Computed values

According to r²SCAN+rVV10 shifted to the HSE06 gap, CaZnPI [R-3m] has a zero-frequency electronic refractive index of 2.53, an electronic part of the relative permittivity (ε_el) of 6.40, a refractive index at a wavelength of 589 nm of 2.74, a long-wavelength birefringence of 0.083, an optical birefringence at 589 nm of 0.153 and a direct optical absorption onset E_onset at 1 μm⁻¹ of 2.60 eV.
In experiments on LaF3 (tysonite, P-3c1), the refractive index is 1.6 (single crystal). According to r²SCAN shifted to the HSE06 gap, orthorhombic lanthanum fluoride (LaF₃) [Pnma] has a zero-frequency electronic refractive index of 1.57, an electronic part of the relative permittivity (ε_el) of 2.46, a refractive index at a wavelength of 589 nm of 1.58, a long-wavelength birefringence of 0.023, an optical birefringence at 589 nm of 0.024 and an Abbe coefficient of 100.
At the r²SCAN+rVV10 shifted to the HSE06 gap level, rhombohedral NaK₃Cs₄Cl₈ [R3̄m] shows a zero-frequency electronic refractive index of 1.58, an electronic part of the relative permittivity (ε_el) of 2.50, a refractive index at a wavelength of 589 nm of 1.60, a long-wavelength birefringence of 0.004, an optical birefringence at 589 nm of 0.005 and an Abbe coefficient of 49.
At the r²SCAN+rVV10 shifted to the HSE06 gap level, tetragonal Ag₂RbAsS₄ [I4̄2m] shows a zero-frequency electronic refractive index of 2.40, an electronic part of the relative permittivity (ε_el) of 5.74, a refractive index at a wavelength of 589 nm of 2.58, a long-wavelength birefringence of 0.174, an optical birefringence at 589 nm of 0.214 and a direct optical absorption onset E_onset at 1 μm⁻¹ of 2.75 eV.
At the r²SCAN+rVV10 shifted to the HSE06 gap level, monoclinic Se₃S₂ [Cc] shows a zero-frequency electronic refractive index of 2.37, an electronic part of the relative permittivity (ε_el) of 5.61, a refractive index at a wavelength of 589 nm of 2.67, a long-wavelength birefringence of 0.365, an optical birefringence at 589 nm of 0.547 and a direct optical absorption onset E_onset at 1 μm⁻¹ of 2.57 eV.
According to r²SCAN+U shifted to the HSE06 gap, rhombohedral CoBO₃ [R3̄c] has a zero-frequency electronic refractive index of 2.21, an electronic part of the relative permittivity (ε_el) of 4.88, a refractive index at a wavelength of 589 nm of 2.29, a long-wavelength birefringence of 0.109, an optical birefringence at 589 nm of 0.117 and an Abbe coefficient of 18.
According to r²SCAN+U shifted to the HSE06 gap, triclinic Mn₃F₁₀ [P1̄] has a zero-frequency electronic refractive index of 1.68, an electronic part of the relative permittivity (ε_el) of 2.81, a refractive index at a wavelength of 589 nm of 1.82, a long-wavelength birefringence of 0.208, an optical birefringence at 589 nm of 0.458 and a direct optical absorption onset E_onset at 1 μm⁻¹ of 1.96 eV.
At the r²SCAN+rVV10 shifted to the HSE06 gap level, tetragonal TlLiPo [P4/nmm] shows a zero-frequency electronic refractive index of 3.43, an electronic part of the relative permittivity (ε_el) of 11.7, a refractive index at a wavelength of 589 nm of 4.99, a long-wavelength birefringence of 0.086, an optical birefringence at 589 nm of 0.372 and a direct optical absorption onset E_onset at 1 μm⁻¹ of 1.67 eV.